r2SCAN ΔSCF on HSE06 geometries predicts that a Hf atom (bonded to 5 O at 2.00 to 2.07 Å; 2.7 Å from the defect's centre; 2.1 Å into the amorphous HfO2 from the SiO2/HfO2 interface nearest the channel's lower face) at interstitial H (charge +1; 2.4 Å into the amorphous HfO2 from the SiO2/HfO2 interface nearest the channel's lower face) in a stack of HfO2/SiO2 on a (110)-oriented silicon substrate (remark: atoms' shifts narrowly missed their lab check; one small model of the interface; a final state kept from drawing electrons into an empty level; the frozen core made Hf's shifts 21% too large in test molecules) has a Hf 4f chemical shift from the average binding energy in the bulk-like region of the amorphous HfO2 in the absence of the defect of 0.34 eV. rev-vdW-DF2//r2SCAN+rVV10 predicts that Cl2 adsorbed on hydroxylated β-Ga2O3(010), with 5.8 terminal OH and 5.8 bridging OH per nm² (coverage 0.73 per nm², intact) (remark: not checked against measurements) has a ΔE_ads (negative means binding) of -0.45 eV. r²SCAN predicts that amorphous Ru46W28N26 with one added Re atom (seeded in the largest open-volume sites and relaxed, site-averaged) (remark: this method missed its lab check; a learned potential made the glass; an estimate, as the glass settled further at some sites; single hops understate the barrier to diffusion) has a transition-state solution energy for the easiest hop, relative to bulk rhenium of 2.48 eV. r²SCAN predicts that Sn at the coincidence interface of Ir(111) with O-terminated α-quartz SiO2(0001) (substituting on the most open Ir site, one solute atom per 0.83 nm², matched at 13:4 surface cells, rotated by 13.9°, SiO2 strained by -0.4% and -0.4%) (remark: not checked against measurements; an idealized interface, with no sites tried inside the SiO2; the partner has distorted) has an impurity segregation energy with respect to the substitutional position in bulk Ir (negative = attractive) of -1.89 eV.